DFT results

Calculations on LiTaTe₂ (space group P6₃/mmc) with PET-OMat-S (machine-learned potential) yield a lowest optical phonon at the zone centre (negative if imaginary) of 34.22 cm⁻¹.

Calculations on CdZnSn₂Sb₄ (space group I-4) (under an applied pressure of 4.5 GPa) with PET-OMat-S (machine-learned potential) yield a lowest optical phonon at the zone centre (negative if imaginary) of 15.89 cm⁻¹.